* ZrSnS4, sheet: revPBE valence band maximum below the vacuum level 6.6 eV
* MgCd2Zn3Se6 in P31m, -1.2% uniaxial strain along [1-100]: PBE+U directional harmonic mean hole mass ⟨1/m_h*⟩⁻¹ 0.358 mₑ